Calculated properties

| Formula | Symmetry | System | measured | Theory | Remark | Result |
|---|---|---|---|---|---|---|
| Ti2Ag3 | I4/mmm | - | - | HSE06 hybrid DFT | - | softest optical mode frequency at q = 0 (negative if unstable) 96.34 cm⁻¹ |
| CsB3S5 | P1 | -3% uniaxial strain along [100] | - | r2SCAN meta-GGA | - | electron effective mass m* 1.07 m_0 |
| H-type La₂Si₂O₇ | - | -1.5% uniaxial strain along [010] | - | r2SCAN meta-GGA | - | calculated band gap 5.41 eV |
| BeCu₂SiTeSe₃ | Cm | - | - | PET-OMat-S (machine-learned potential) | - | volume per atom 21.4 Å³/atom |
| CoPtBr₆ | C2/m | spins alternating (110) planes | - | PBEsol+SOC | - | net magnetization 0.00 μ_B/atom |
| Hf₄ZrTiN₄O₆ | Cm | at 2 GPa | - | r2SCAN meta-GGA | - | length of lattice vector a 10.34 Å; b lattice parameter 3.975 Å; lattice constant c 10.43 Å; ρ 7.788 g/cm³; average nearest-neighbour interatomic distance 2.046 Å; distance from nitrogen to the closest atom in its first coordination shell 2.022 Å |
| NaLi₂YP₂ | P3̄m1 | - | - | MACE-MPA-0 (machine-learned potential) | - | volume per atom 18.1 Å³/atom |
| Li₂Ge₂S₃ | C2/m | - | - | r2SCAN meta-GGA | - | calculated band gap 1.06 eV |
| CdGePAs | Cc | - | - | DFT-LDA | doubtful: the gap is so narrow that the bands may be crossed or inverted | calculated band gap 0.12 eV |
| MoSe2 | P-6m2 | at 1.5 GPa | MoSe2 (phase not stated): hole mass 0.67 m_e (monolayer, spin-resolved, lighter of two spin-split valence bands) | rev-vdW-DF2 | - | hole eff. mass (directional harmonic avg.) 1.312 m_0; median energy of optical transitions 3.599 eV |
| Sr2CrNbO6 | Fm-3m | spins alternating (001) planes | - | r2SCAN+SOC | - | net magnetization 0.00 μ_B/atom |
| ScSiSe₃ | R3̄ | - | - | PET-MAD-S 1.6+D3(BJ) (machine-learned potential) | without LO-TO splitting | top zone-centre optical mode 547 cm⁻¹ |